Calculated properties

## FeVO4 in Cmcm
r2SCAN+U results
net magnetic moment: 0.00 μB per atom

## CsIn5(TeO3)4Br8 in P1
r2SCAN+rVV10 results
shear modulus: 15 GPa
Young's modulus: 39 GPa

## O3-type NaVS2
DFT-HSE06 results
theoretical band gap: 1.33 eV

## LiAgAl2S4 in I-4, (100) surface
r2SCAN+rVV10 results
surface energy: 0.90 J/m²